First-principles data

Pd13Te2 (C2/m, No. 12), (20-3) surface plane / r²SCAN / γ_surf: 1.2 J/m²
Y2Mn2O7 (Fd-3m, No. 227), (331) surface plane / r2SCAN+U (remark: may be polar) / γ_surf: 1.6 J/m²
zinc titanium nitride (Pna21, No. 33), (210) surface plane / r²SCAN (remark: may be polar) / γ_surf: 1.9 J/m²
Sn6S5 (C2/m), (021) surface / r2SCAN+rVV10 / γ_surf: 0.3 J/m²
AgMg2AlTe4 (I-42m, No. 121), (101) surface plane / r2SCAN+rVV10 / γ_surf: 0.5 J/m²
KLaSe2 (R-3m, No. 166), (10-17) surface plane / r²SCAN / γ_surf: 0.4 J/m²
Fe4Ni5 (I4/mmm, No. 139), (001) surface plane / r²SCAN / γ_surf: 2.4 J/m²
Sn3WO6 (C2/c), (102) surface / r2SCAN+rVV10 (remark: perhaps lowered by a distortion) / γ_surf: 0.3 J/m²
BiAlTeCl4 (I-4, No. 82), (001) surface plane / r2SCAN+rVV10 / γ_surf: 0.2 J/m²
BaMnSe2 (Pnma, No. 62), (101) surface plane / r2SCAN+rVV10 / γ_surf: 0.6 J/m²
SrPd4Si2 (Cmmm, No. 65), (041) surface plane / r²SCAN (remark: perhaps lowered by a distortion) / γ_surf: 1.2 J/m²
wurtzite gallium nitride, (21-30) surface plane / r2SCAN+rVV10 / γ_surf: 2.2 J/m²
TaVC (P3m1, No. 156), (0001) surface plane / r²SCAN / γ_surf: 2.9 J/m²
Hf2Ti3N4 (P-3m1, No. 164), (10-12) surface plane / r²SCAN / γ_surf: 2.1 J/m²
Ba5Bi2O2 (Ima2, No. 46), (110) surface plane / r²SCAN / γ_surf: 0.5 J/m²
MgIn2S4 (P4122), (211) surface / r²SCAN / γ_surf: 0.6 J/m²
Cs12K3Au4 (Im-3m, No. 229), (210) surface plane / r²SCAN / γ_surf: 0.1 J/m²
Na2NdP5O15 (Cc, No. 9), (001) surface plane / r²SCAN (remark: may be polar) / γ_surf: 1.4 J/m²
ordered In1.5Ga0.5O3 (R-3, No. 148), (21-34) surface plane / r2SCAN+rVV10 / γ_surf: 1.5 J/m²
Sc2Ti2N3 (C2/m), (11-2) surface / r²SCAN / γ_surf: 1.5 J/m²
perovskite TmRhO3, (011) surface plane / r2SCAN+rVV10 / γ_surf: 2.5 J/m²
Ba5Bi3 (P63/mcm, No. 193), (0001) surface plane / r2SCAN+rVV10 (remark: may be polar) / γ_surf: 0.5 J/m²
C6O3N6 (P21), (012) surface / r2SCAN+rVV10 / γ_surf: 0.1 J/m²
Ga3AlP4 (P-43m), (311) surface / r²SCAN / γ_surf: 1.2 J/m²